Simulation summary

BaLa2O4 (Fd-3m); DFT (PBEsol); effective mass of electrons 0.49 mₑ